Calculated properties

Formula & Case & Functional & Remark & Result \\
\hline
gas-phase abstraction WH2Cp2 + NH2 → WHCp2 + NH3 & - & transition-state theory with Eckart tunneling on ωB97M-V//ωB97X-D3(BJ) & not checked against measurements; overstated, as the saddle lies below the reactants; strong spin-orbit coupling is left out & log10 of the per-collision reaction probability at 100 °C in the high-pressure limit -2.6; log10 of the per-collision reaction probability at 200 °C in the high-pressure limit -2.7; log10 of the per-collision reaction probability at 300 °C in the high-pressure limit -2.7; log10 of the per-collision reaction probability at 400 °C in the high-pressure limit -2.8 \\
bimolecular gas-phase abstraction step SiCl3 + TaF5 → SiCl3F + TaF4 & - & transition-state theory with Eckart tunneling on ωB97M-V//ωB97X-D3(BJ) & not checked against measurements; a lower saddle may exist; strong spin-orbit coupling is left out & log10 of the per-collision reaction probability at 100 °C in the high-pressure limit -7.6; log10 of the per-collision reaction probability at 200 °C in the high-pressure limit -7.2; log10 of the per-collision reaction probability at 300 °C in the high-pressure limit -6.9; log10 of the per-collision reaction probability at 400 °C in the high-pressure limit -6.7 \\
clean (100) surface of TiN & reaction Et2S2 → C2H5S* + C2H5S* (Et2S2 = diethyl disulfide), 10 Pa gas pressure, 1.16 nm² cell & transition-state theory on optB88-vdW//r2SCAN+rVV10 & r2SCAN+rVV10 missed its lab check on sticking probabilities; an upper limit; no saddle was found & log10 of the fraction of impinging molecules that react at 250 °C 0.0 \\
amorphous Al2O3 surface with an OH density of 7.2 nm⁻² & reaction OH* + OctPO3H2 → C8H18O3P* + H2O (OctPO3H2 = octylphosphonic acid), 10 Pa gas pressure, 2.22 nm² cell & transition-state theory on rev-vdW-DF2//r2SCAN+rVV10 & this method missed its lab check on sticking probabilities; no saddle was found; one patch of a glass that a learned potential made; the path is probably at a poor site; the slab has a lower form; with estimated vibrations & log10 of the fraction of impinging molecules that react at 250 °C 0.0 \\